Q: What does transition-state theory on r2SCAN on r2SCAN+rVV10 geometries give for one triplet O2 molecule in amorphous MgAl2O4 (remark: not checked against measurements; a learned potential made the glass; the search can miss sites where the gas takes an electron or reacts; for the intact gas, which may also react with the glass; uncertain by an order of magnitude or more; a real film may be far more permeable; in some cells the gas is partly an ion, which semilocal DFT favours, or some of the gas's spin passes to the glass, or one of the path's saddles is unconfirmed, so the barrier may be too low, or a lower path may be missing, or what the saddle joins is unconfirmed, or another electronic state may be lower, or the top is approximate, as no saddle converged, or the gas reacts beyond the saddle, or the barrier is only a lower bound for its path)?
A: The log₁₀[P/(mol m⁻¹ s⁻¹ Pa⁻¹)] for the dilute gas at 25 °C, 5-cell median is -75.3, the log₁₀[P/(mol m⁻¹ s⁻¹ Pa⁻¹)] for the dilute gas at 200 °C, 5-cell median is -53.3 and the log₁₀[P/(mol m⁻¹ s⁻¹ Pa⁻¹)] for the dilute gas at 400 °C, 5-cell median is -42.1.

Task: estimate the transition-state theory on r2SCAN on r2SCAN+rVV10 geometries result for one HF molecule in glassy GeS2 (remark: not checked against measurements; a learned potential made the glass; uncertain by an order of magnitude or more; a real film may be far more permeable).
Answer: log₁₀[P/(mol m⁻¹ s⁻¹ Pa⁻¹)] for the dilute gas at 200 °C, 5-cell median -15.5 and log₁₀[P/(mol m⁻¹ s⁻¹ Pa⁻¹)] for the dilute gas at 400 °C, 5-cell median -15.2

Task: estimate the transition-state theory on r2SCAN+rVV10 result for one triplet O2 molecule in glassy SnO2 (at one cell's bottleneck, in a ring of 5 Sn and 5 O atoms, centred 1.64 Å from the nearest atom of the undisturbed glass, closest contact O to O 2.04 Å) (remark: not checked against measurements; a learned potential made the glass; the search can miss sites where the gas takes an electron or reacts; the gas is partly an ion, which semilocal DFT favours; some of the gas's spin passes to the glass; a lower path may be missing; uncertain by an order of magnitude or more; a real film may be far more permeable).
Answer: log₁₀ gas permeability in mol·m/(m²·s·Pa), that cell, dilute limit, 25 °C -78.9, log₁₀ gas permeability in mol·m/(m²·s·Pa), that cell, dilute limit, 200 °C -55.7 and log₁₀ gas permeability in mol·m/(m²·s·Pa), that cell, dilute limit, 400 °C -43.9

Task: estimate the transition-state theory on PBE0-D3(BJ) on r2SCAN+rVV10 geometries result for one Ne atom in amorphous La2Si2O7 (remark: not checked against measurements; a learned potential made the glass; uncertain by an order of magnitude or more; a real film may be far more permeable; in some cells the energy may include a settling of the glass, or the top is approximate, as no saddle converged, or the gas only turns or shifts at the saddle).
Answer: log₁₀[P/(mol m⁻¹ s⁻¹ Pa⁻¹)] for the dilute gas at 25 °C, 5-cell median -40.1, log₁₀[P/(mol m⁻¹ s⁻¹ Pa⁻¹)] for the dilute gas at 200 °C, 5-cell median -30.3, log₁₀[P/(mol m⁻¹ s⁻¹ Pa⁻¹)] for the dilute gas at 400 °C, 5-cell median -25.4 and log₁₀[P/(mol m⁻¹ s⁻¹ Pa⁻¹)] for the dilute gas at 900 °C, 5-cell median -20.3

Q: What does transition-state theory on r2SCAN on r2SCAN+rVV10 geometries give for one Kr atom in glassy Y2Si2O7 (remark: not checked against measurements; a learned potential made the glass; uncertain by an order of magnitude or more; a real film may be far more permeable; in some cells a lower path may be missing, or counted from a lower form of the glass)?
A: The log₁₀[P/(mol m⁻¹ s⁻¹ Pa⁻¹)] for the dilute gas at 25 °C, 5-cell median is -97.4, the log₁₀[P/(mol m⁻¹ s⁻¹ Pa⁻¹)] for the dilute gas at 200 °C, 5-cell median is -66.7, the log₁₀[P/(mol m⁻¹ s⁻¹ Pa⁻¹)] for the dilute gas at 400 °C, 5-cell median is -51.2 and the log₁₀[P/(mol m⁻¹ s⁻¹ Pa⁻¹)] for the dilute gas at 900 °C, 5-cell median is -35.5.